Relaxed structures from a DFT study of these cases, among others:
- the reaction Ga(acac)* + F* + Hacac(g) → Ga(acac)2* + HF(g) at a top Ga atom (originally bonded to 6 F) on GaF3(01-12) at its sixfold site
- the reaction Ga(acac)2* + F* → Ga vacancy + GaF(acac)2(g) at a top Ga atom (originally bonded to 6 F) on GaF3(01-12) at its sixfold site
- the reaction Ga* + 3 F* → Ga vacancy + GaF3(g) at a top Ga atom (originally bonded to 6 F) on GaF3(01-12) at its sixfold site
- the reaction Ga* + 3 F* + 2 Hacac(g) → Ga vacancy + GaF(acac)2(g) + 2 HF(g) at a top Ga atom (originally bonded to 6 F) on GaF3(01-12) at its sixfold site
- the vacancy left by removing a top Ga atom (originally bonded to 6 F) and 3 F on GaF3(01-12) at its sixfold site
- the etch reaction GaF3(s) + 2 Hacac(g) → GaF(acac)2(g) + 2 HF(g) of bulk GaF3 (R-3c)
- the reaction Ga(acac)* + F* + Sn(acac)2(g) → Ga(acac)2* + SnF(acac)(g) at a top Ga atom (originally bonded to 6 F) on GaF3(01-12) at its sixfold site
- the reaction Ga* + 3 F* + 2 Sn(acac)2(g) → Ga vacancy + GaF(acac)2(g) + 2 SnF(acac)(g) at a top Ga atom (originally bonded to 6 F) on GaF3(01-12) at its sixfold site

They can include metastable forms and reference structures, such as a clean host or a free molecule. Learned potentials proposed many of the starting structures, and made any amorphous part.

A slab (C10F142Ga48H14O4), relaxed in r2SCAN+rVV10 with the first 56 atoms held:
218
Lattice="14.2072 0 0 0.9766 14.1736 0 0 0 30" pbc="T T F"
F 6.819 0.623 6
F 13.922 0.623 6
F 3.511 4.167 6.001
F 10.614 4.166 6
F 7.306 7.71 6
F 14.411 7.71 6
F 3.999 11.253 6
F 11.103 11.253 6
F 2.131 0.551 7.268
F 9.235 0.551 7.268
F 4.355 1.89 7.332
F 11.459 1.89 7.331
F 5.927 4.095 7.269
F 13.031 4.095 7.268
F 1.047 5.433 7.332
F 8.151 5.433 7.331
F 2.62 7.638 7.269
F 9.723 7.638 7.268
F 4.843 8.977 7.332
F 11.947 8.977 7.331
F 6.415 11.182 7.269
F 13.519 11.181 7.269
F 1.536 12.52 7.332
F 8.639 12.52 7.331
Ga 0.254 0.226 7.605
Ga 7.357 0.226 7.605
Ga 4.05 3.77 7.606
Ga 11.153 3.77 7.605
Ga 0.742 7.313 7.606
Ga 7.846 7.313 7.605
Ga 4.538 10.857 7.606
Ga 11.642 10.857 7.605
Ga 3.792 0.278 8.02
Ga 10.896 0.278 8.02
Ga 0.484 3.821 8.02
Ga 7.588 3.821 8.02
Ga 4.28 7.365 8.02
Ga 11.384 7.365 8.02
Ga 0.973 10.908 8.02
Ga 8.076 10.908 8.02
F 7.137 2.047 8.249
F 14.241 2.047 8.249
F 2.252 3.317 8.225
F 9.355 3.317 8.225
F 3.829 5.591 8.25
F 10.933 5.591 8.249
F 6.048 6.86 8.226
F 13.151 6.86 8.225
F 7.626 9.134 8.249
F 14.729 9.134 8.25
F 2.74 10.403 8.226
F 9.844 10.403 8.225
F 4.318 12.678 8.249
F 11.421 12.678 8.249
F 6.536 13.947 8.225
F 13.639 13.947 8.225
F 11.683 3.446 9.459
F 4.54 3.481 9.504
F 1.266 6.988 9.467
F 8.38 6.981 9.455
F 12.169 10.531 9.461
F 5.028 10.552 9.503
F 1.748 14.075 9.46
F 8.865 14.071 9.457
F 3.404 0.875 9.703
F 10.515 0.886 9.706
F 7.216 4.43 9.706
F 14.327 4.442 9.704
F 3.91 7.928 9.724
F 11.017 7.97 9.71
F 7.71 11.517 9.705
F 14.817 11.514 9.71
F 5.77 0.881 10.823
F 12.861 0.89 10.844
F 9.571 4.434 10.84
F 8.629 9.323 10.848
F 10.061 11.517 10.846
F 8.131 2.239 10.857
F 1.002 2.251 10.854
F 2.473 4.456 10.938
F 4.817 5.767 10.934
F 11.918 5.793 10.867
F 6.259 7.947 10.87
F 13.369 7.982 10.867
F 1.5 9.33 10.87
F 2.961 11.518 10.93
F 5.289 12.853 10.9
F 12.398 12.879 10.868
Ga 0.462 0.472 11.206
Ga 7.565 0.466 11.203
Ga 11.368 4.015 11.205
Ga 0.968 7.555 11.216
Ga 8.071 7.553 11.195
Ga 11.86 11.1 11.208
Ga 4.271 4.002 11.314
Ga 4.765 11.081 11.309
Ga 4.021 0.463 11.455
Ga 11.123 0.479 11.472
Ga 0.714 4.024 11.462
Ga 7.827 4.011 11.465
Ga 4.518 7.537 11.504
Ga 11.628 7.564 11.477
Ga 1.207 11.11 11.477
Ga 8.319 11.098 11.466
F 2.202 0.056 11.817
F 9.317 0.059 11.825
F 3.706 2.287 11.828
F 10.837 2.309 11.838
F 6.039 3.561 11.824
F 13.111 3.604 11.815
F 7.554 5.843 11.836
F 0.413 5.853 11.84
F 9.82 7.145 11.83
F 11.332 9.391 11.845
F 6.539 10.634 11.81
F 13.6 10.686 11.819
F 0.895 12.94 11.831
F 8.03 12.928 11.836
F 2.7 7.138 11.86
F 4.217 9.346 11.853
F 7.202 1.114 12.97
F 14.264 1.117 12.964
F 11.003 4.663 12.974
F 0.612 8.197 12.997
F 7.705 8.208 12.957
F 11.49 11.74 12.979
F 3.996 4.608 13.13
F 4.495 11.613 13.1
F 4.609 0.131 13.168
F 11.646 0.137 13.235
F 1.221 3.654 13.213
F 8.399 3.669 13.21
F 12.185 7.221 13.234
F 1.694 10.751 13.231
F 8.887 10.753 13.216
F 5.013 7.153 13.28
F 4.846 2.391 14.322
F 2.432 1.1 14.367
F 13.369 4.574 14.448
F 6.331 4.673 14.366
F 8.751 5.992 14.43
F 10.122 8.153 14.42
F 5.358 9.469 14.421
F 6.814 11.668 14.439
F 9.563 1.033 14.471
F 11.948 2.444 14.479
F 1.546 5.99 14.47
F 12.474 9.531 14.502
F 13.854 11.68 14.457
F 1.999 13.086 14.465
F 9.135 13.088 14.495
Ga 0.655 0.705 14.64
Ga 8.332 7.783 14.609
F 3.01 8.163 14.596
Ga 7.75 0.716 14.662
Ga 11.563 4.242 14.658
Ga 1.184 7.793 14.676
Ga 12.06 11.332 14.663
Ga 4.574 4.188 14.883
Ga 5.02 11.288 14.925
Ga 4.245 0.715 14.994
Ga 0.963 4.187 15.043
Ga 8.07 4.253 15.042
Ga 11.366 0.678 15.091
Ga 4.845 7.78 15.11
Ga 11.9 7.763 15.086
Ga 1.45 11.321 15.081
Ga 8.564 11.307 15.058
F 4.662 13.116 15.207
F 2.771 3.738 15.295
F 6.7 7.244 15.284
F 3.236 10.82 15.298
F 13.218 0.248 15.36
F 6.121 0.273 15.391
F 0.466 2.36 15.438
F 7.619 2.408 15.408
F 9.926 3.793 15.364
F 11.428 5.914 15.432
F 13.744 7.317 15.389
F 8.122 9.429 15.417
F 0.964 9.453 15.443
F 10.423 10.86 15.35
F 11.887 13.001 15.44
O 4.17 6.001 15.742
F 3.864 1.19 16.649
O 5.263 3.635 16.559
F 11.023 1.232 16.71
F 0.609 4.731 16.68
F 7.82 4.859 16.674
F 11.517 8.286 16.709
O 5.36 11.197 16.75
F 1.093 11.845 16.71
F 8.325 11.81 16.723
O 4.929 8.491 16.83
C 3.546 5.941 16.936
H 2.715 7.954 16.862
H 1.542 6.569 16.984
C 2.52 6.973 17.282
H 6.552 6.485 17.542
C 4.733 3.901 17.673
C 5.861 8.514 17.744
C 3.784 4.94 17.836
C 5.988 10.986 17.823
H 6.413 13.055 18.049
C 6.332 7.218 18.319
C 6.331 9.697 18.275
H 2.46 7.096 18.363
H 4.792 2.055 18.639
C 6.278 12.177 18.676
H 6.256 3.015 18.818
C 5.165 3.068 18.82
H 3.247 4.986 18.773
H 5.54 6.799 18.946
H 7.221 7.357 18.932
H 6.991 9.633 19.128
H 7.149 12.017 19.307
H 5.407 12.344 19.318
H 4.8 3.439 19.774

A slab (C10F142Ga48H14O4), relaxed in r2SCAN+rVV10 with the first 56 atoms held:
218
Lattice="14.2072 0 0 0.9766 14.1736 0 0 0 30" pbc="T T F"
F 6.819 0.623 6
F 13.922 0.623 6
F 3.511 4.167 6.001
F 10.614 4.166 6
F 7.306 7.71 6
F 14.411 7.71 6
F 3.999 11.253 6
F 11.103 11.253 6
F 2.131 0.551 7.268
F 9.235 0.551 7.268
F 4.355 1.89 7.332
F 11.459 1.89 7.331
F 5.927 4.095 7.269
F 13.031 4.095 7.268
F 1.047 5.433 7.332
F 8.151 5.433 7.331
F 2.62 7.638 7.269
F 9.723 7.638 7.268
F 4.843 8.977 7.332
F 11.947 8.977 7.331
F 6.415 11.182 7.269
F 13.519 11.181 7.269
F 1.536 12.52 7.332
F 8.639 12.52 7.331
Ga 0.254 0.226 7.605
Ga 7.357 0.226 7.605
Ga 4.05 3.77 7.606
Ga 11.153 3.77 7.605
Ga 0.742 7.313 7.606
Ga 7.846 7.313 7.605
Ga 4.538 10.857 7.606
Ga 11.642 10.857 7.605
Ga 3.792 0.278 8.02
Ga 10.896 0.278 8.02
Ga 0.484 3.821 8.02
Ga 7.588 3.821 8.02
Ga 4.28 7.365 8.02
Ga 11.384 7.365 8.02
Ga 0.973 10.908 8.02
Ga 8.076 10.908 8.02
F 7.137 2.047 8.249
F 14.241 2.047 8.249
F 2.252 3.317 8.225
F 9.355 3.317 8.225
F 3.829 5.591 8.25
F 10.933 5.591 8.249
F 6.048 6.86 8.226
F 13.151 6.86 8.225
F 7.626 9.134 8.249
F 14.729 9.134 8.25
F 2.74 10.403 8.226
F 9.844 10.403 8.225
F 4.318 12.678 8.249
F 11.421 12.678 8.249
F 6.536 13.947 8.225
F 13.639 13.947 8.225
F 4.575 3.44 9.462
F 11.675 3.444 9.458
F 1.242 7.015 9.496
F 8.379 6.982 9.459
F 12.164 10.535 9.463
F 5.031 10.561 9.507
F 1.752 14.074 9.458
F 8.859 14.074 9.461
F 3.407 0.876 9.707
F 10.508 0.886 9.705
F 7.201 4.432 9.703
F 14.302 4.437 9.696
F 3.94 7.935 9.727
F 11.03 7.97 9.714
F 7.709 11.519 9.706
F 14.816 11.51 9.709
F 5.765 0.885 10.834
F 12.856 0.896 10.842
F 1 2.244 10.834
F 9.56 4.431 10.839
F 10.054 11.524 10.845
F 8.109 2.244 10.859
F 2.465 4.43 10.851
F 4.844 5.763 10.88
F 11.912 5.793 10.871
F 6.27 7.947 10.885
F 13.381 7.988 10.931
F 1.506 9.324 10.908
F 8.63 9.325 10.854
F 2.966 11.519 10.923
F 5.288 12.861 10.933
F 12.39 12.884 10.87
Ga 0.457 0.472 11.203
Ga 7.562 0.465 11.207
Ga 4.265 4.008 11.212
Ga 11.364 4.017 11.202
Ga 8.079 7.555 11.203
Ga 11.854 11.103 11.211
Ga 0.982 7.551 11.291
Ga 4.76 11.074 11.316
Ga 0.709 4.016 11.443
Ga 4.016 0.472 11.463
Ga 11.12 0.483 11.471
Ga 7.816 4.017 11.455
Ga 4.535 7.524 11.523
Ga 11.632 7.569 11.485
Ga 1.205 11.109 11.473
Ga 8.317 11.1 11.469
F 2.203 0.077 11.834
F 9.311 0.068 11.83
F 3.727 2.31 11.828
F 10.825 2.312 11.835
F 6.016 3.592 11.834
F 13.104 3.592 11.809
F 0.411 5.825 11.833
F 7.553 5.842 11.842
F 2.737 7.077 11.823
F 9.82 7.145 11.834
F 11.317 9.396 11.845
F 6.538 10.637 11.813
F 13.593 10.694 11.819
F 0.891 12.948 11.816
F 8.023 12.932 11.842
F 4.235 9.335 11.87
F 7.197 1.121 12.978
F 14.267 1.126 12.961
F 3.905 4.663 12.998
F 10.981 4.657 12.972
F 7.714 8.206 12.971
F 11.467 11.75 12.976
F 0.713 8.117 13.089
F 4.502 11.613 13.111
F 11.641 0.148 13.237
F 4.605 0.211 13.199
F 1.241 3.614 13.178
F 8.371 3.657 13.208
F 12.147 7.214 13.244
F 1.715 10.805 13.212
F 8.873 10.758 13.224
F 5.064 7.095 13.295
F 2.448 1.118 14.419
F 6.296 4.616 14.441
F 13.37 4.581 14.396
F 1.568 5.931 14.363
F 8.701 5.981 14.427
F 3.101 8.169 14.394
F 13.831 11.724 14.418
F 9.557 1.051 14.472
F 4.887 2.471 14.479
F 11.95 2.45 14.481
F 10.1 8.116 14.507
F 5.383 9.454 14.477
F 12.438 9.542 14.497
F 6.799 11.677 14.459
F 2.003 13.116 14.456
F 9.131 13.091 14.5
Ga 0.652 0.727 14.642
Ga 11.574 4.249 14.648
Ga 8.298 7.784 14.637
Ga 7.753 0.713 14.665
Ga 4.48 4.261 14.675
Ga 12.052 11.344 14.657
Ga 1.285 7.758 14.857
Ga 5.005 11.271 14.933
Ga 4.243 0.704 15.032
Ga 0.962 4.231 14.992
Ga 8.101 4.233 15.028
Ga 11.366 0.683 15.093
Ga 4.779 7.773 15.15
Ga 11.924 7.762 15.097
Ga 1.427 11.336 15.061
Ga 8.552 11.309 15.068
F 4.667 13.118 15.24
F 2.786 3.721 15.274
F 6.671 7.253 15.328
F 0.907 9.528 15.338
F 3.22 10.836 15.296
F 6.119 0.275 15.389
F 13.218 0.273 15.37
F 0.47 2.396 15.413
F 7.601 2.406 15.429
F 9.932 3.782 15.354
F 13.732 7.286 15.351
F 8.106 9.439 15.433
F 10.412 10.877 15.358
F 11.873 13.014 15.44
F 11.426 5.898 15.45
O 4.273 5.811 15.794
O 2.126 7.414 16.515
F 0.62 4.761 16.639
F 11.014 1.245 16.709
F 3.95 1.272 16.676
F 7.817 4.823 16.666
F 11.596 8.267 16.741
F 8.306 11.818 16.73
F 1.064 11.909 16.676
O 5.322 11.162 16.763
O 4.832 8.409 16.887
H 4.505 3.293 16.991
C 4.056 5.385 17.075
H 5.933 4.361 17.206
C 4.882 4.215 17.468
H 6.614 6.5 17.582
C 2.049 6.761 17.582
C 5.782 8.465 17.784
C 5.936 10.95 17.841
C 3.108 5.874 17.922
H 14.221 7.249 17.94
H 6.359 13.023 18.071
C 6.253 9.655 18.3
C 6.3 7.19 18.365
H 4.806 4.015 18.535
C 0.898 6.95 18.5
C 6.259 12.134 18.69
H 3.054 5.391 18.888
H 5.508 6.702 18.938
H 7.146 7.371 19.025
H 0.697 6.053 19.082
H 1.156 7.763 19.189
H 6.916 9.592 19.151
H 7.162 11.973 19.274
H 5.424 12.287 19.382

A slab (C10F142Ga48H14O4), relaxed in r2SCAN+rVV10 with the first 56 atoms held:
218
Lattice="14.2072 0 0 0.9766 14.1736 0 0 0 30" pbc="T T F"
F 6.819 0.623 6
F 13.922 0.623 6
F 3.511 4.167 6.001
F 10.614 4.166 6
F 7.306 7.71 6
F 14.411 7.71 6
F 3.999 11.253 6
F 11.103 11.253 6
F 2.131 0.551 7.268
F 9.235 0.551 7.268
F 4.355 1.89 7.332
F 11.459 1.89 7.331
F 5.927 4.095 7.269
F 13.031 4.095 7.268
F 1.047 5.433 7.332
F 8.151 5.433 7.331
F 2.62 7.638 7.269
F 9.723 7.638 7.268
F 4.843 8.977 7.332
F 11.947 8.977 7.331
F 6.415 11.182 7.269
F 13.519 11.181 7.269
F 1.536 12.52 7.332
F 8.639 12.52 7.331
Ga 0.254 0.226 7.605
Ga 7.357 0.226 7.605
Ga 4.05 3.77 7.606
Ga 11.153 3.77 7.605
Ga 0.742 7.313 7.606
Ga 7.846 7.313 7.605
Ga 4.538 10.857 7.606
Ga 11.642 10.857 7.605
Ga 3.792 0.278 8.02
Ga 10.896 0.278 8.02
Ga 0.484 3.821 8.02
Ga 7.588 3.821 8.02
Ga 4.28 7.365 8.02
Ga 11.384 7.365 8.02
Ga 0.973 10.908 8.02
Ga 8.076 10.908 8.02
F 7.137 2.047 8.249
F 14.241 2.047 8.249
F 2.252 3.317 8.225
F 9.355 3.317 8.225
F 3.829 5.591 8.25
F 10.933 5.591 8.249
F 6.048 6.86 8.226
F 13.151 6.86 8.225
F 7.626 9.134 8.249
F 14.729 9.134 8.25
F 2.74 10.403 8.226
F 9.844 10.403 8.225
F 4.318 12.678 8.249
F 11.421 12.678 8.249
F 6.536 13.947 8.225
F 13.639 13.947 8.225
F 11.685 3.442 9.457
F 4.551 3.471 9.494
F 1.238 7.021 9.497
F 8.372 6.997 9.469
F 5.067 10.532 9.456
F 12.159 10.535 9.469
F 1.75 14.071 9.462
F 8.858 14.062 9.46
F 3.417 0.874 9.711
F 10.518 0.878 9.71
F 7.218 4.433 9.7
F 14.332 4.42 9.709
F 3.921 7.958 9.713
F 11.016 7.972 9.712
F 7.695 11.507 9.709
F 14.789 11.502 9.709
F 8.137 2.223 10.836
F 9.579 4.429 10.834
F 2.937 11.52 10.833
F 5.77 0.873 10.855
F 12.867 0.886 10.859
F 1.016 2.235 10.857
F 2.483 4.435 10.92
F 4.838 5.78 10.923
F 11.912 5.797 10.868
F 6.267 7.979 10.856
F 13.359 7.988 10.92
F 1.492 9.328 10.92
F 8.591 9.324 10.908
F 10.043 11.515 10.853
F 5.297 12.874 10.867
F 12.39 12.875 10.88
Ga 0.47 0.469 11.211
Ga 7.573 0.465 11.205
Ga 11.38 4.014 11.203
Ga 8.055 7.538 11.229
Ga 4.739 11.101 11.197
Ga 11.847 11.098 11.219
Ga 4.286 4.008 11.288
Ga 0.96 7.547 11.291
Ga 7.837 3.998 11.448
Ga 4.024 0.471 11.482
Ga 11.126 0.477 11.478
Ga 0.729 4.009 11.475
Ga 4.524 7.559 11.487
Ga 11.612 7.566 11.483
Ga 1.195 11.108 11.471
Ga 8.298 11.105 11.473
F 2.213 0.046 11.829
F 9.318 0.054 11.833
F 10.839 2.304 11.838
F 6.051 3.536 11.794
F 13.118 3.586 11.815
F 7.538 5.821 11.827
F 14.605 5.824 11.828
F 2.729 7.109 11.818
F 9.802 7.149 11.837
F 4.217 9.398 11.816
F 11.308 9.398 11.848
F 6.488 10.696 11.829
F 13.589 10.7 11.844
F 0.901 12.939 11.826
F 8.02 12.933 11.844
F 3.73 2.284 11.852
F 0.087 1.097 12.984
F 7.199 1.097 12.981
F 11.026 4.658 12.969
F 7.672 8.135 13.027
F 11.456 11.74 12.993
F 4.351 11.758 12.96
F 4.018 4.583 13.081
F 0.626 8.125 13.069
F 4.564 0.124 13.241
F 11.652 0.12 13.24
F 1.239 3.601 13.215
F 8.433 3.598 13.168
F 5.143 7.306 13.234
F 1.743 10.832 13.226
F 8.85 10.783 13.229
F 12.073 7.237 13.263
F 2.976 8.331 14.21
F 6.385 4.62 14.297
F 1.514 5.941 14.305
F 2.476 1.038 14.448
F 8.677 5.95 14.353
F 5.369 9.562 14.416
F 6.743 11.715 14.4
F 9.564 1.013 14.463
F 4.896 2.433 14.483
F 11.997 2.418 14.45
F 13.396 4.562 14.478
F 13.817 11.705 14.473
F 2.022 13.097 14.516
Ga 11.603 4.221 14.645
F 10.004 8.085 14.639
F 12.369 9.54 14.552
Ga 4.944 11.37 14.634
F 9.113 13.073 14.556
Ga 0.669 0.731 14.676
Ga 7.757 0.711 14.671
Ga 8.19 7.704 14.722
Ga 12.017 11.343 14.682
Ga 1.237 7.733 14.82
Ga 4.6 4.27 14.852
Ga 1.029 4.248 15.044
Ga 8.112 4.2 14.985
Ga 4.594 7.894 15.032
Ga 4.277 0.729 15.087
Ga 11.38 0.684 15.086
Ga 11.854 7.737 15.126
Ga 1.422 11.328 15.071
Ga 8.511 11.3 15.069
F 4.129 6.123 15.22
F 9.962 3.714 15.284
F 2.836 3.803 15.325
F 13.679 7.308 15.339
F 0.895 9.536 15.334
F 7.981 9.462 15.318
F 6.132 0.259 15.406
F 13.234 0.257 15.385
F 7.61 2.392 15.423
F 3.317 10.897 15.363
F 10.364 10.899 15.403
F 4.805 13.019 15.44
F 0.527 2.39 15.453
F 11.398 5.871 15.456
F 11.87 13.013 15.46
O 6.62 7.148 15.707
O 2.163 7.471 16.44
O 5.204 4.309 16.62
F 8.027 4.803 16.636
F 3.895 1.199 16.728
F 11.03 1.254 16.698
F 0.701 4.792 16.687
O 4.631 8.773 16.682
F 8.082 11.7 16.721
F 1.151 11.826 16.728
F 11.563 8.232 16.788
C 6.754 6.967 17.031
H 8.837 7.328 17.189
H 7.843 8.759 17.509
C 5.072 5.108 17.596
C 1.908 7.884 17.625
C 7.903 7.678 17.656
H 14.045 8.327 17.693
C 5.882 6.249 17.821
C 4.11 9.009 17.838
H 14.444 6.646 17.984
H 3.084 4.803 18.16
C 0.554 7.669 18.196
H 4.93 10.931 18.18
C 2.905 8.544 18.35
C 4.073 4.708 18.627
H 7.996 7.446 18.713
H 5.969 9.618 18.692
C 4.931 9.949 18.663
H 4.192 3.649 18.862
H 5.956 6.507 18.872
H 14.732 7.879 19.262
H 2.657 8.862 19.353
H 4.107 5.32 19.524
H 4.546 10.062 19.673
